ordered In0.25Ga0.75Sb0.75As0.25 (P3m1) by r2SCAN meta-GGA -> elastic stiffness constant C44 25.35 GPa, Poisson's ratio (Hill) 0.261, empirically estimated Vickers hardness 4.585 GPa, longitudinal sound velocity v_l (polycrystalline) 4.124 km s⁻¹, isotropic aggregate V_S 2.345 km s⁻¹, θ_D from the mean sound velocity 253.4 K
cubic perovskite barium metatitanate, +4.5% [001] uniaxial strain by DFT (PBEsol) -> calculated density 5.994 g/cm³, average nearest-neighbor distance ⟨d_NN⟩ 2.155 angstrom, distance from barium to the closest atom in its first coordination shell 2.786 angstrom, first-shell Ba bond distance (max.) 2.865 angstrom, strain averaged over the two transverse directions -1.048 %; vs expt.: unstrained BaTiO3 (cubic, Pm-3m): density = 6.02 g/cm³